First-principles data

## elementary step CCCCC* + * → CCCC* + C* on Ru(10-15)
optB88-vdW//rev-vdW-DF2 results
remark: not checked against measurements
reaction energy relative to isolated adsorbed species, without coadsorbate interactions: -0.52 eV

## bond scission of adsorbed SiHN(CH3)2 that gives SiN(CH3)2* and H* on molybdenum (110)
r2SCAN+rVV10//rev-vdW-DF2 results
remark: not checked against measurements
reaction energy relative to isolated adsorbed species, without coadsorbate interactions: -0.43 eV

## H2O* + F* → HF* + OH* on Co(0001)
rev-vdW-DF2 results
remark: not checked against measurements
reaction energy relative to isolated adsorbed species, without coadsorbate interactions: 0.21 eV

## amorphous SiO2 with 4.1 OH per 100 Å² of surface, reaction C4H11O3Si* + H* → Si(nBu)(OH)3 at a full inhibitor layer of butyltrihydroxysilane (bound by Si(nBu)(OH)3 + H* → SiC4H11O2* + H2O; 2.8 per nm²), 1.45 nm² cell
rev-vdW-DF2//r2SCAN+rVV10 results
remark: r2SCAN+rVV10 missed its lab check on layers' densities and losses; one patch of a glass that a learned potential made; the slab has a lower form
energy of reaction to the adsorbed products: 1.41 eV
reaction energy ΔE, products fully separated: 2.75 eV
desorption energy E_des of the gas-phase product: 1.34 eV